We ran r²SCAN+rVV10 on EuCaSe₂ (space group R3̄m) and found that its saturation magnetization is 0.75 T and its Fermi-level spin polarization is 99 %.
We ran r²SCAN+rVV10 on V₃O₂Te₄ (space group C2/m) and found that its saturation magnetization is 0.29 T and its Fermi-level spin polarization is 76 %.
We ran r²SCAN on Mn₃NbTi₂ (space group P4/mmm) and found that its saturation magnetization is 0.26 T and its Fermi-level spin polarization is -55 %.
We ran r²SCAN+U on AcMoB₂O₆ (space group R3̄) and found that its saturation magnetization is 0.28 T.